Simulation summary

One impact of a neutral 5 eV F atom on F/Si(100)-(2×1) (two F per dimer, one on each atom) (incident along the normal, aimed at a point 0.1 Å from the highest Si atom, on a line that passes 0.59 Å from F 1.5 Å above the top and 0.10 Å from Si at the top, slab at 0 K) was studied in r2SCAN molecular dynamics (remark: not checked against measurements; one trajectory, not a mean), where its relaxed F depth below the highest host atom (negative above), for the F that stays equals -1.3 Å, its number of the slab's original bonds that stay broken between surviving atoms after relaxing equals 1 and its new-bond count of the slab between retained atoms, after relaxing equals 0.00.